| formula | symmetry | method | remark | result |
|---|---|---|---|---|
| Hg4ZnTe5 | R3m | r2SCAN + spin-orbit coupling | The undoped crystal's own electrons and holes change the coefficient by 10 μV/K or more up to 10¹⁹ per cm³ at 300 K, up to 10¹⁹ at 600 K and up to 10²⁰ at 900 K, and the second set's often at heavier doping and lower temperature too. Those values, of which some even have their sign reversed, hang on the overlap, and on giving electrons and holes the same relaxation time. r2SCAN can close a real gap | undoped carriers of each sign (300 K) 1.3e+18 per cm³; undoped carriers of each sign (600 K) 4.6e+18 per cm³; undoped carriers of each sign (900 K) 1e+19 per cm³ |
| strontium magnesium silicide SrMg3Si2 | No. 12 | HSE06 + spin-orbit coupling | - | undoped carriers of each sign (300 K) 1.7e+21 per cm³; undoped carriers of each sign (600 K) 1.7e+21 per cm³; undoped carriers of each sign (900 K) 1.7e+21 per cm³ |
| Zn5Te4S | No. 44 | r2SCAN + spin-orbit coupling | - | undoped carriers of each sign (900 K) 4.2e+15 per cm³ |
| strontium gold nitride Sr2AuN | No. 63 | HSE06 + spin-orbit coupling | - | undoped carriers of each sign (300 K) 1.1e+19 per cm³; undoped carriers of each sign (600 K) 5.7e+19 per cm³; undoped carriers of each sign (900 K) 1.2e+20 per cm³ |
| Cu2ZnSnTe2Se2 | No. 42 | r2SCAN + spin-orbit coupling | The undoped crystal's own electrons and holes change the coefficient by 10 μV/K or more up to 10²⁰ per cm³ at 300 K, up to 10²⁰ at 600 K and up to 10²¹ at 900 K, and the second set's often at heavier doping and lower temperature too. Those values hang on the overlap, and on giving electrons and holes the same relaxation time. r2SCAN can close a real gap. HSE06 gives these bands a gap of 0.19 eV | undoped carriers of each sign (300 K) 5.2e+19 per cm³; undoped carriers of each sign (600 K) 7.1e+19 per cm³; undoped carriers of each sign (900 K) 1.1e+20 per cm³ |
| BaLaCuSeS2 | No. 63 | r2SCAN + spin-orbit coupling | - | undoped carriers of each sign (900 K) 1.1e+16 per cm³ |
| Rh8Zn5B4 | Cmmm | r2SCAN + spin-orbit coupling | The undoped crystal's own electrons and holes change the coefficient by 10 μV/K or more up to 10²¹ per cm³ at 300 K, up to 10²¹ at 600 K and up to 10²¹ at 900 K, and the second set's often at heavier doping and lower temperature too. Those values hang on the overlap, and on giving electrons and holes the same relaxation time. r2SCAN can close a real gap | undoped carriers of each sign (300 K) 5.8e+21 per cm³; undoped carriers of each sign (600 K) 5.8e+21 per cm³; undoped carriers of each sign (900 K) 5.8e+21 per cm³ |
| bismuth tin sulfide Bi4SnS7 | No. 164 | r2SCAN + spin-orbit coupling | The undoped crystal's own electrons and holes change the coefficient by 10 μV/K or more up to 10¹⁸ per cm³ at 300 K, up to 10²⁰ at 600 K and up to 10²⁰ at 900 K, and the second set's often at heavier doping and lower temperature too. Those values, of which some even have their sign reversed, hang on the gap, and on giving electrons and holes the same relaxation time. r2SCAN usually makes a gap too narrow. HSE06 gives these bands a gap of 0.50 eV | undoped carriers of each sign (300 K) 2.5e+17 per cm³; undoped carriers of each sign (600 K) 8.7e+18 per cm³; undoped carriers of each sign (900 K) 3.3e+19 per cm³ |
| Sr-In compound SrIn2 | No. 194 | HSE06 + spin-orbit coupling | - | undoped carriers of each sign (300 K) 2e+20 per cm³; undoped carriers of each sign (600 K) 2.2e+20 per cm³; undoped carriers of each sign (900 K) 2.6e+20 per cm³ |
| yttrium scandium nitride YScN2 | No. 123 | HSE06 + spin-orbit coupling | - | undoped carriers of each sign (600 K) 4.4e+15 per cm³; undoped carriers of each sign (900 K) 2e+17 per cm³ |
| Ba2GeAs2 | P21/c | HSE06 + spin-orbit coupling | - | undoped carriers of each sign (600 K) 1.6e+16 per cm³; undoped carriers of each sign (900 K) 6.4e+17 per cm³ |
| BTe | No. 166 | r2SCAN + spin-orbit coupling | - | undoped carriers of each sign (900 K) 1.2e+16 per cm³ |
| lead telluride PbTe2 | No. 205 | r2SCAN + spin-orbit coupling | The undoped crystal's own electrons and holes change the coefficient by 10 μV/K or more up to 10¹⁹ per cm³ at 300 K, up to 10¹⁹ at 600 K and up to 10²⁰ at 900 K, and the second set's often at heavier doping and lower temperature too. Those values hang on the gap, and on giving electrons and holes the same relaxation time. r2SCAN can close a real gap. HSE06 gives these bands no gap | undoped carriers of each sign (300 K) 3.6e+18 per cm³; undoped carriers of each sign (600 K) 2e+19 per cm³; undoped carriers of each sign (900 K) 5.1e+19 per cm³ |
| thallium holmium selenide TlHoSe2 | No. 166 | HSE06 hybrid DFT | - | undoped carriers of each sign (900 K) 2.2e+15 per cm³ |
| LaAgOTe | No. 129 | r2SCAN + spin-orbit coupling | - | undoped carriers of each sign (900 K) 3e+15 per cm³ |
| silver phosphide Ag3P11 | No. 8 | HSE06 + spin-orbit coupling | - | undoped carriers of each sign (900 K) 1.2e+16 per cm³ |